DFT results

Q: What does rev-vdW-DF2 give for an ultrathin sheet of ordered Hf0.25Zr0.75Se2 [R-3m] (2 ML)?
A: The ionization potential is 5.78 eV.

Q: What does HSE06 give for PdIr2Si2 [C2/m]?
A: The theoretical band gap is 0.00 eV.

Q: What does BLYP give for the (110) surface of NbNiAl2 [P4/mmm] (10.1 Å film)?
A: The work function is 3.96 eV.

Task: estimate the GAM result for a neutral vacancy on the In sublattice (site 1 of 2) in ordered In0.75Ga0.25N [P-4m2] (32-atom cell, μi = μi(pure element)) (remark: doubtful: it includes the strain energy of another functional's geometry).
Answer: formation energy 4.92 eV

Task: estimate the r2SCAN0 result for MgCu2SnTe4 [I-42m] (remark: doubtful).
Answer: theoretical widest gap near the Fermi level 1.635 eV

Q: What does r2SCAN give for the (100) surface of NiSn4 [P4/nbm] (9.4 Å film)?
A: The density of states within about 0.2 eV of the Fermi level is 0.493 states/eV per atom.

Task: estimate the r2SCAN result for an Ag-on-Pd substitution in FeCoPd2P2 [P-4m2] (1/8 substitution).
Answer: substitution energy 1.04 eV

Task: estimate the HSE12 result for PtCuPS2 [Cmc2_1].
Answer: theoretical widest gap near the Fermi level 0.988 eV and theoretical gap between filled and empty levels 0.988 eV

Task: estimate the PBEsol result for Nb8Sn [I4/mmm].
Answer: lowest optical phonon at the zone centre (negative if imaginary) 74.69 cm⁻¹

Task: estimate the LDA result for a (010)-oriented surface of Ga2AlAsSe3 [Cm] (slab thickness = 5.8 Å) (remark: doubtful: the cell's symmetry or starting geometry may have kept it from a lower structure).
Answer: ionization potential 4.85 eV

Task: estimate the PBEsol result for RbBeF3 [P2_12_12_1].
Answer: formation energy -3.14 eV per atom

Task: estimate the r2SCAN result for the (100) surface of Ag2AlBO4 [I-4] (12.0 Å film).
Answer: electron affinity 4.32 eV